Simulation summary

Within r²SCAN, a neutral Si vacancy (5-fold site) in Ca3Au8Si3 (P-1) (28-atom cell, from the pure elements) (remark: doubtful: it includes the strain energy of another functional's geometry) is found to have an E$_{f}$ of 0.58 eV.
Within r²SCAN, a neutral interstitial H atom in SrTeO$_{4}$ (strontium tellurate) (I4$_{1}$/a) (24-atom simulation cell, with respect to the elemental phases) is found to have an E$_{f}$ of 0.36 eV.
A neutral Zn vacancy in zincblende zinc polonide (32-atom host supercell, Po-rich regime) was studied in PET-MAD-S 1.6 (machine-learned potential), where its E$_{f}$ equals 1.07 eV.
Within PBEsol, a neutral As vacancy (site 1 of 2) in B$_{3}$N$_{2}$As (P3m1) (48-atom simulation cell, with respect to the elemental phases) is found to have an E$_{f}$ of -1.69 eV.